First-principles data

crystal  symmetry  system  method  remark  result  expt.
ScSe2Y  P4/mmm  chlorine substitutional on selenium (Cl_{Se}) (next to 2 Sc and 4 Y), 1 of 16 replaced  DFT-LDA  -  DOS near E_F (about ±0.4 eV) 0.644 states/eV per atom  -
Ag4LaMg8  I4/mmm  lead substitutional on silver (Pb_{Ag}), Pb doping level: 25%  DFT-LDA  -  DOS near E_F (about ±0.4 eV) 0.439 states/eV per atom  -
(010) AsIn3S3 surface  Cm  6.1 Å thick layer  HSE06 hybrid DFT  -  surface energy per unit area 0.4 J/m2  -
Br3Cs4H  Cmmm  -  SevenNet-0 (machine-learned potential)  doubtful: it relaxed to a cell whose proportions differ from the given one's by over 8%  Hill shear modulus 5.71 GPa; E_Hill 14.81 GPa; Poisson's ratio (Voigt–Reuss–Hill average) 0.296  -
CsLiO4Se  F-43m  -  HSE06 hybrid DFT  doubtful  directional harmonic mean hole mass ⟨1/m_h*⟩⁻¹ 2.446 m₀  -
HgAl2SeTe3  P1  neutral Se-on-Te antisite (site 1 of 3), 35-atom cell, from the pure elements  r2SCAN meta-GGA  -  E_form -0.5 eV  -
AgPd2Zn  Fm-3m  iron substitutional on palladium (Fe_{Pd}), 1 of 16 replaced  MACE-MPA-0 (machine-learned potential)  -  energy of substitution 1.5 eV  -
CaMgN3Ta  P21/m  -  BEEF-vdW  -  theoretical direct gap E_g,dir 1.205 eV  -
Fe3CoN4  P-43m  -  DFT (PBEsol)  -  enthalpy of formation -0.3 eV atom⁻¹  -
B4CoCr6Fe  Amm2  -  DFT (PBEsol)  -  mass density 7.328 g/cm^3; mean NN distance 2.126 angstrom; lattice parameter a 4.172 angstrom; length of lattice vector b 7.090 angstrom; unit cell dimension c 7.201 angstrom; mean nearest-neighbour (NN) distance of iron for a coordination number of 15 2.471 angstrom  -
(11-20) Ge4Pd2Pt surface  R-3m  5.9 Å thick layer  HSE06 hybrid DFT  -  theoretical band gap E_g 0.0 eV  -
(11-20) IrKSe2 surface  R-3m  5.8 Å thick layer  r2SCAN+SOC  -  vacuum work function 3.5 eV  -
Sb2Se2Te  R3m  Si substituting for Se (6-fold site), 1 in 14  DFT-LDA  doubtful: it includes the strain energy of another functional's geometry  energy of substitution 2.0 eV  -
Nb8W  I4/mmm  -  PET-OMAD-S (machine-learned potential)  without LO-TO splitting  ω_max(Γ) 189 cm^-1  -
MgY2HfO6  P21/c  F substituting for O (site 3 of 3), 1 in 24  r2SCAN meta-GGA  -  net magnetic moment of the simulation cell (spin only) 1 μB; maximum site-projected spin moment 0.211 μB  -
Ag3Pd12V  P4/mmm  neutral silver-site vacancy (v_{Ag}) (site 2 of 2), calculated in a cell of 32 atoms  DFT-LDA  -  DOS near E_F (about ±0.4 eV) 1.075 states/eV per atom  -
Au2GaY3  P4/mmm  -  r2SCAN meta-GGA  -  incompressibility 84 GPa  -
GaHf5Sb3  P63/mcm  -  r2SCAN meta-GGA  -  lattice parameter a 8.583 angstrom; unit cell dimension c 5.760 angstrom  a = 8.475, c = 5.719 Å (hexagonal)
PbSnS2  C2/m  (010) surface, 4.1 Å film  r2SCAN meta-GGA  -  conduction band minimum below the vacuum level 3.2 eV  -
InAl3P4  Pc  neutral Al-on-In antisite, 32-atom cell  HSE06 hybrid DFT  -  average outward movement of the atoms coordinating the defect site -0.133 angstrom; maximum atomic displacement in the host lattice 0.149 angstrom  -
In5Al2P7  P1  Cd substituting for In (site 3 of 5), 1 in 10  rSCAN  doubtful: it includes the strain energy of another functional's geometry  energy of substitution 1.2 eV  -
Al3AsN2  Cmc21  -  DFT (PBEsol)  doubtful  directional harmonic mean hole mass ⟨1/m_h*⟩⁻¹ 0.875 m₀  -
RhPt5Pd4  P4/mmm  (101) surface, 10.9 Å film  r2SCAN meta-GGA  -  DOS near E_F (about ±0.2 eV) 1.758 states/eV per atom  -
CdMg3S6Zn2  R3m  neutral zinc-site vacancy (V_{Zn}) (site 2 of 2), supercell size: 48 atoms, reference: pure elements  r2SCAN+rVV10  doubtful: it includes the strain energy of another functional's geometry  E_form 4.6 eV  -